Computed values

rutile GeO2 (space group P42/mnm), Os on Ge's site, net spin 0 μB at charge +2 and 1 μB at charge +1 by DFT-r2SCAN -> mass-weighted displacement ΔQ between the charge states (+2/+1) 0.81 amu^½ Å, largest displacement of an atom between the charge states (+2/+1) 0.04 Å
a regular As-As bond with added 2 H near the interface of Al2O3 on As-terminated GaAs(001), 1.0 Å into the GaAs from interface 1, the upper As-terminated (001) face of GaAs against Al2O3 by DFT-r2SCAN (remark: one site in one model; not checked against measurements) -> binding energy (positive if bound) relative to 2 separate atoms of interstitial H 7.3 Å into the GaAs (Fermi level at the VBM of GaAs) 1.76 eV, binding energy (positive if bound) relative to 2 separate atoms of interstitial H 7.3 Å into the GaAs (Fermi level at mid-gap of GaAs) 2.61 eV, binding energy (positive if bound) relative to 2 separate atoms of interstitial H 7.3 Å into the GaAs (Fermi level at the CBM of GaAs) 2.51 eV